r²SCAN run on Co2TiSi2 (space group #139) finished: DOS near EF (about ±0.2 eV) = 0.485 states/eV per atom, orientationally averaged unscreened plasma frequency = 4.380 eV, unscreened plasma energy in the basal plane = 3.677 eV, c-axis Drude plasma frequency = 5.523 eV, ρ0λ averaged over transport directions = 11.59 10⁻¹⁶ Ω m², in-plane ρλ product = 15.35 10⁻¹⁶ Ω m²
AM05 run on LaNi2As2 (space group #164) finished: DOS near EF (about ±0.2 eV) = 0.681 states/eV per atom
GGA-PBEsol run on Ti4GeC2P (space group #187), same cell size and shape as Hf4GeC2P (remark: doubtful: the average over energy may be far from the value at the Fermi level itself, and can even change the other way) finished: DOS near EF (about ±0.2 eV) = 0.425 states/eV per atom
HSE run on SnCuS2 (space group #53) finished: DOS near EF (about ±0.2 eV) = 0.349 states/eV per atom
r²SCAN run on ordered ZnS0.4Se0.2Te0.4 (space group #12) finished: DOS near EF (about ±0.2 eV) = 0.112 states/eV per atom
MS1 run on NbW (space group #129) finished: DOS near EF (about ±0.2 eV) = 0.563 states/eV per atom, mean Fermi velocity ⟨vF⟩ = 7.666 10⁵ m/s
r²SCAN run on MoSi3C4 (space group #8) finished: DOS near EF (about ±0.2 eV) = 0.246 states/eV per atom
DFT-LDA run on SiTe (space group #216) finished: DOS near EF (about ±0.2 eV) = 0.493 states/eV per atom, mean Fermi velocity ⟨vF⟩ = 5.758 10⁵ m/s, relative energy vs. the Cmc21 polymorph = 583.0 meV per atom
LDA (VWN) run on W4Ru (space group #139) finished: DOS near EF (about ±0.2 eV) = 1.139 states/eV per atom
r²SCAN run on MgLa2Ag (space group Fm-3m) finished: DOS near EF (about ±0.2 eV) = 1.155 states/eV per atom, mean Fermi velocity ⟨vF⟩ = 3.076 10⁵ m/s, orientationally averaged unscreened plasma frequency = 4.048 eV, ρ0λ averaged over transport directions = 13.67 10⁻¹⁶ Ω m²
PBEsol+SOC run on GdInAl3 (space group I4mm) (remark: not the ground state) finished: DOS near EF (about ±0.2 eV) = 0.735 states/eV per atom, largest local spin magnetic moment μ_spin = 6.692 Bohr magnetons, magnitude of the largest atomic orbital magnetic moment = 0.171 Bohr magnetons
optB88-vdW run on ordered Zr0.5Ti0.5Ge (space group #10) finished: DOS near EF (about ±0.2 eV) = 0.441 states/eV per atom, mean Fermi velocity ⟨vF⟩ = 3.507 10⁵ m/s